Computed values

stillwellite-type BaBAsO₅ | harmonic phonons in HSE06 (as a correction to r2SCAN's) | per-axis RMS thermal displacement of Ba atoms at 298 K from HSE06 0.093 Å | HSE06 Ba-projected mean phonon frequency 96 cm^-1